crystal	symmetry	system	theory	remark	result
orthorhombic La3Pd2Ge2	Immm	-	r2SCAN	-	lattice constant a 4.316 Å; lattice constant b 4.490 Å; lattice constant c 18.42 Å; density 7.208 g/cm³; mean distance to the nearest neighbour 2.807 Å; mean distance from Pd to its 5 nearest neighbours 2.745 Å
tetragonal RuPt12Pd3	P4/mmm	substitutional Ni on the Pt site (site 4 of 5), 1 in 24	r2SCAN	-	lattice constant a 3.905 Å; lattice constant c 15.72 Å; mean distance from the doped site to its 12 nearest neighbours 2.731 Å; change in volume per atom -0.631 %
rhombohedral Sr3ScCrO6	R-3c	substitutional Ba on the Sr site, 8.33% Ba	HSE06	not the ground state	lattice constant a 9.734 Å; lattice constant c 10.92 Å; mean distance from the doped site to its 8 nearest neighbours 2.700 Å; change in volume per atom 1.205 %
BaCu2Te2	Pnma	Se substituting for Te (site 1 of 2), 1 in 16	r2SCAN	-	lattice constant a 10.12 Å; lattice constant b 4.434 Å; lattice constant c 11.41 Å; mean distance from the doped site to its 4 nearest neighbours 2.537 Å; change in volume per atom -1.069 %
Pd3Au2In3	P63/mcm	Pt substituting for Au, 1 in 8	r2SCAN	-	lattice constant a 7.956 Å; lattice constant c 5.479 Å; mean distance from the doped site to its 8 nearest neighbours 2.871 Å; change in volume per atom -0.390 %
BiF2Cl	-	(001) slab, about 14 Å thick (on the ordered crystal's own axes)	PBEsol	-	lattice constant a 3.849 Å; lattice constant b 9.903 Å; mean distance to the nearest neighbour 2.459 Å; height between the outermost atoms 13.27 Å
NbSn4S8Se2	P-3m1	Sb substituting for Sn (next to 3 S and 3 Se), 1 in 16	r2SCAN+D3(BJ)	-	lattice constant a 3.641 Å; lattice constant c 29.96 Å; mean distance from the doped site to its 6 nearest neighbours 2.660 Å; change in volume per atom 0.195 %
Cd3HgSe2Te2	Cmm2	As substituting for Te, 1 in 8	r2SCAN	-	lattice constant a 8.901 Å; lattice constant b 8.901 Å; lattice constant c 6.374 Å; mean distance from the doped site to its 4 nearest neighbours 2.586 Å; change in volume per atom -1.547 %
orthorhombic CuIrGeS4	Imma	-	r2SCAN	-	lattice constant a 6.983 Å; lattice constant b 7.115 Å; lattice constant c 9.804 Å
TaTi4C5	I4/m	-	r2SCAN	-	lattice constant a 6.889 Å; lattice constant c 4.360 Å
orthorhombic Ti2ZnGe3	Amm2	-	r2SCAN	-	lattice constant a 3.664 Å; lattice constant b 3.674 Å; lattice constant c 13.98 Å; density 6.690 g/cm³; mean distance to the nearest neighbour 2.613 Å; shortest distance between two atoms 2.596 Å
rhombohedral PdBi2MnO6	R3	-	r2SCAN	not the ground state	lattice constant a 5.645 Å; lattice constant c 13.77 Å
Li5Tl2	R-3m	Ag substituting for Tl, 1 in 8	r2SCAN	-	lattice constant a 4.647 Å; lattice constant c 20.24 Å; mean distance from the doped site to its 14 nearest neighbours 3.039 Å; change in volume per atom -1.548 %
VPt3	P63/mmc	-	r2SCAN	-	lattice constant a 5.503 Å; lattice constant c 4.491 Å; density 17.94 g/cm³; mean distance to the nearest neighbour 2.716 Å; shortest distance between two atoms 2.709 Å
PbN2S2	P212121	-	r2SCAN+rVV10	-	lattice constant a 4.133 Å; lattice constant b 7.465 Å; lattice constant c 12.71 Å
L12 VCo3	-	substitutional Bi on the vanadium site, 1 in 8	r2SCAN	-	lattice constant a 3.511 Å; mean distance from the doped site to its 12 nearest neighbours 2.585 Å; change in volume per atom 3.019 %